Simulation summary

| compound | space group | system | method | remark | result |
|---|---|---|---|---|---|
| Ti2V2W3 | R-3m | - | HSE | - | density of states within about 0.2 eV of the Fermi level 0.848 states/eV per atom |
| Gd3ScO | Pm-3m | - | AM05+U | not the ground state; without LO-TO splitting | top optical phonon 317 cm⁻¹ |
| Y4Hf3ZrP4 | C2/m | - | HSE | - | calculated band gap 0.00 eV |
| monoclinic CuCdGaS3 | Cm | (001)-plane biaxial strain: +1.5% | HSE | - | volume 21.3 Å³ per atom |
| tetragonal MgCd3Zr4Zn4 | I4mm | - | r2SCAN+SOC | - | volume 19.4 Å³ per atom |
| monoclinic Nb3VO10 | Pm | - | HSE06+D3(BJ) | - | calculated smallest direct gap 3.206 eV |
| tetragonal Sc2Te | I4/mmm | - | HISS | - | volume 22.4 Å³ per atom |
| rhombohedral KBe2BO3F2 | R32 | - | GGA-PBEsol | - | static permittivity 5.9 |